Calculated properties

Crystal	Case	Theory	Remark	Result
a-ZnSnO3	one H2O molecule, guest in the most stable position of one cell, its centre 1.18 Å from the nearest atom of the empty glass, nearest guest–host pair H–O at 1.39 Å	r2SCAN on r2SCAN+rVV10 geometries	not checked against measurements; a learned potential made the glass; bonds of the glass change; for the intact gas, which may also react with the glass; the energy may include a settling of the glass	insertion energy (from the gas phase, negative when bound) -0.30 eV
amorphous Ga2O3	O atom (bonded to 3 Ga; 2.75 Å from the defect) at an O vacancy with one H 3.0 Å away (charge -1; as H on metal; the missing O was bonded to 3 Ga; the metals nearest to the vacant site are Ga at 1.5 Å, Ga at 1.8 Å, Ga at 2.3 Å, Ga at 3.2 Å and Ga at 3.5 Å)	r²SCAN	such values missed their lab check; a learned potential made the glass; metals trap two of the electrons	¹⁷O C_Q 6.15 MHz; η_Q 0.57
a-InZnO (In:Zn = 1:3)	O atom (of a hydroxyl; neighbours Zn at 1.91 Å (which has 4 O), In at 2.16 Å (5 O), In at 2.17 Å (6 O); H at 1.073 Å; 1.07 Å from the defect) at interstitial H (charge +1; as a hydroxyl; nearest metals Zn at 2.4 Å, Zn at 2.5 Å, In at 2.6 Å, In at 2.7 Å and In at 2.7 Å)	r²SCAN	not checked against measurements; a learned potential made the glass; without the cell's charged background, about 0.2 eV higher per unit of positive charge; with the core hole its sign may differ	initial-state oxygen 1s core-electron binding energy minus its mean value in the film without defects 0.49 eV; ΔE_B(O 1s, initial state) with respect to the same site in the defect-free cell 0.95 eV
Ti-O bond scission by aqueous HF2⁻ in Ti(OH)3-OSi(OH)3 (a model cluster for Ti silicate)	3 additional explicit waters, etchant concentration 1 mol/L, via initial coordination of the entering group to the metal	ωB97M-V/SMD//B3LYP-D4	this method missed its lab check; the metal has fewer neighbors than in many solids, so may react far more easily than its film; the metal may hold too few waters; ωB97M-V's barriers on metals are below measured ones; forms with a further bridge, which can be much lower, were left out	ΔG‡(25 °C, largest rise from reactants or any earlier minimum) 34.6 kJ mol⁻¹; lg(k/s⁻¹) per bond from Eyring theory at 25 °C and c(etchant) = 1 mol/L 6.7